DFT results

We ran LDA+U on Mn3FeSn2F12 (C2, no. 5) and found that its net magnetic moment is 1.06 μB/atom. When Sc2IrNi2Pt (C2/c, no. 15) is calculated with BEEF-vdW (remark: doubtful: it includes the strain energy of another functional's geometry), the formation energy is -0.71 eV/atom. When Pd5AuCu8 (Amm2, no. 38) (under an applied pressure of 5 GPa) is calculated with r2SCAN, the density of states within about 0.4 eV of the Fermi level is 0.369 states/eV per atom. We ran r2SCAN+D3(BJ) on 1T-TaS2 (uniaxial [11-20] strain of +2%) and found that its mean transverse strain is -0.403 %. We ran HSE06 on TaFe (Pm-3m, no. 221) (↑↑↓↓ spin order) and found that its largest spin moment on one atom is 1.951 μB. We ran HSE06 on SrCaRu2O6 (P4/mmm) and found that its computed band gap is 0.00 eV. When SrCa3Po4 (Pm-3m, no. 221) is calculated with r2SCAN, the bulk modulus is 34 GPa. When Ge3Si (P21/m, no. 11) (-2% isotropic strain within the (001) plane) is calculated with r2SCAN (remark: without LO-TO splitting), the highest zone-center phonon frequency is 493 cm-1. We ran HSE06 on β-TiPt (remark: doubtful: it includes the strain energy of another functional's geometry) and found that its energy relative to the Pmma structure is 189.3 meV/atom. When PtZn7Ni (Fmm2, no. 42) (keeping the PtZn7Ag lattice) is calculated with PBEsol, the bulk modulus is 88 GPa. We ran SevenNet-l3i5 (machine-learned potential) on Cd3Cu2O5 (Immm) and found that its formation energy is -0.75 eV/atom. When Ru5Pt3 (C2/m, no. 12) is calculated with PBEsol, the formation energy is 0.06 eV/atom.